Simulation summary

We ran r2SCAN-D4/SMD//B3LYP-D4 on the cleavage of the Si–O bond by aqueous F⁻ in the Si(OH)$_3$-OSiF$_3$ cluster model of SiO$_2$ (3 further explicit waters, etchant at 1 mol/L, associative path) (remark: this method missed its lab check) and found that its Gibbs free energy of the reactant complex relative to the separated reactants at 25 °C is -3.9 kJ/mol, its G(TS1) − G(separated reactants) for Si–F formation at 25 °C is 19.1 kJ/mol, its G$_{rel}$ of the intermediate (adduct, 25 °C, separated reactants as reference) is -3.1 kJ/mol, its G$_{rel}$(TS2) at 25 °C (Si–O bond rupture, isolated reactants = 0) is 18.8 kJ/mol and its free energy of the product complex with respect to the isolated reactants at 25 °C is -20.3 kJ/mol.